CHfN2Nb2 (space group P3m1, trigonal), +1.5% biaxial strain in the (0001) plane by SevenNet-0 (machine-learned potential) → E_strained − E_unstrained 5.145 meV/atom, avg. in-plane stress (+ = tension) 4.823 GPa
Ge5SiN8 (space group I-4), +4.5% shear strain between [100] and [001] by DFT (PBE) → E_strained − E_unstrained 10.87 meV/atom, σ_shear 6.842 GPa
HgSTeZn (space group R3m, rhombohedral), +1% uniaxial strain along [11-20] by DFT (PBE) → E_strained − E_unstrained 0.184 meV/atom, uniaxial stress (+ tensile, − compressive) 0.298 GPa
Al2AsSb (space group R3m, rhombohedral), +0.75% biaxial strain in the (0001) plane by PBE+D3 → E_strained − E_unstrained 1.203 meV/atom, avg. in-plane stress (+ = tension) 0.958 GPa
CuOSY (space group Pmm2, orthorhombic), +2.4% biaxial strain in the (001) plane by DFT (PBE) → E_strained − E_unstrained 11.10 meV/atom, avg. in-plane stress (+ = tension) 4.361 GPa
AlGaO3 (space group R-3, rhombohedral), -0.75% biaxial strain in the (0001) plane by MACE-MPA-0 (machine-learned potential) → E_strained − E_unstrained 1.623 meV/atom, avg. in-plane stress (+ = tension) -3.740 GPa
Ge2Sc2Te5 (space group P-3m1, trigonal), +3% uniaxial strain along [1-100] by PBEsol0 (remark: doubtful: it includes the strain energy of another functional's geometry) → E_strained − E_unstrained 9.266 meV/atom
PbAlS2F (space group P4/mmm), +4.5% shear strain between [001] and [100] by DFT (PBEsol) → E_strained − E_unstrained 5.817 meV/atom, σ_shear 2.409 GPa
CuZr (space group Pm-3m, cubic), +1.5% biaxial strain in the (111) plane by SevenNet-0 (machine-learned potential) → E_strained − E_unstrained 3.816 meV/atom, avg. in-plane stress (+ = tension) 2.356 GPa
Br2GeI2Sn (space group R3m, rhombohedral), -2.4% uniaxial strain along [1-100] by rev-vdW-DF2 → E_strained − E_unstrained 1.790 meV/atom, uniaxial stress (+ tensile, − compressive) -0.660 GPa
ScVSi2 (space group Pmn21), -1% biaxial strain in the (001) plane by DFT (PBE) → E_strained − E_unstrained 2.809 meV/atom, avg. in-plane stress (+ = tension) -2.842 GPa
Cu2Se2Tl (space group I4/mmm, tetragonal), -1.5% uniaxial strain along [100] by PET-OMat-S (machine-learned potential) → E_strained − E_unstrained 0.717 meV/atom, uniaxial stress (+ tensile, − compressive) -0.721 GPa
HfZr3O8 (space group P1), +1.5% uniaxial strain along [001] by MACE-MPA-0+D3(BJ) (machine-learned potential) → E_strained − E_unstrained 1.556 meV/atom, uniaxial stress (+ tensile, − compressive) 2.940 GPa
1T-HfSe2, -4.5% biaxial strain in the (0001) plane, other dimensions held by rev-vdW-DF2 → E_strained − E_unstrained 50.01 meV/atom, avg. in-plane stress (+ = tension) -7.412 GPa
ferroelectric LiNbO3 (space group R3c, rhombohedral), +1.6% uniaxial strain along [0001] by DFT (PBEsol) → E_strained − E_unstrained 1.506 meV/atom, uniaxial stress (+ tensile, − compressive) 3.147 GPa
Pb2SSe5Sn4 (space group Cm, monoclinic), -1.5% uniaxial strain along [001] by DFT (PBE) → E_strained − E_unstrained 0.557 meV/atom, uniaxial stress (+ tensile, − compressive) -0.429 GPa
SnS2 (space group Fd-3m), +2% uniaxial strain along [110] by revTPSS → E_strained − E_unstrained 1.896 meV/atom, uniaxial stress (+ tensile, − compressive) 1.278 GPa
NbVO5 (space group Cm), +2.25% shear strain between [010] and [100] by DFT (PBE) → E_strained − E_unstrained 0.555 meV/atom, σ_shear 0.599 GPa
GeO4Si (space group Cmmm, orthorhombic), -1.5% biaxial strain in the (001) plane by WC → E_strained − E_unstrained 6.150 meV/atom, avg. in-plane stress (+ = tension) -7.445 GPa
LiNaO (space group P4/nmm, tetragonal), -2.4% biaxial strain in the (001) plane, other dimensions held by DFT (PBEsol) → E_strained − E_unstrained 6.600 meV/atom, avg. in-plane stress (+ = tension) -4.083 GPa
Ge5Si3 (space group Pmm2, orthorhombic), +1.5% uniaxial strain along [100], other dimensions held by DFT (r2SCAN) → E_strained − E_unstrained 2.401 meV/atom, uniaxial stress (+ tensile, − compressive) 2.535 GPa
Br8SbV (space group P2, monoclinic), -4.5% biaxial strain in the (010) plane, other dimensions held by DFT-LDA → E_strained − E_unstrained 19.45 meV/atom, avg. in-plane stress (+ = tension) -2.900 GPa
Cu2NiSn (space group Amm2, orthorhombic), +2% biaxial strain in the (001) plane by SevenNet-0 (machine-learned potential) → E_strained − E_unstrained 4.622 meV/atom, avg. in-plane stress (+ = tension) 2.630 GPa
HfZrO4 (space group P-4m2), +1.6% uniaxial strain along [110], other dimensions held by MACE-MPA-0 (machine-learned potential) → E_strained − E_unstrained 4.073 meV/atom, uniaxial stress (+ tensile, − compressive) 6.992 GPa